Computed values

AgZn5 (P-62m) by OFR2 → D(E) averaged from about 0.4 eV below to about 0.4 eV above EF 0.190 states/eV per atom
La2Ag3CuAl4 (#115) by r2SCAN meta-GGA → D(E) averaged from about 0.4 eV below to about 0.4 eV above EF 0.578 states/eV per atom